DFT results

According to HSE06 on r2SCAN geometries, an In atom (neighbours O at 2.07, 2.10, 2.13, 2.13 and 2.17 Å; nearest metal Ga at 3.10 Å; 5.12 Å from the defect) at an O vacancy holding one H (charge 0; as H on metal; the missing O was bonded to 1 In, 1 Ga and 2 Zn; nearest metals Ga at 1.8 Å, Zn at 1.9 Å, Zn at 2.2 Å, In at 2.4 Å and Zn at 3.4 Å) in a-InGaZnO4 (cooling rate 270 K/ps) (remark: a learned potential made the glass; it may ionize in a larger cell; this form is never the stable one in HSE06) has a s-like net spin within the atom's PAW radius of 0.004 electrons, a p-projected spin density integrated over the atomic PAW sphere of 0.001 electrons and a d contribution to the atomic spin moment inside the PAW sphere of 0.001 electrons.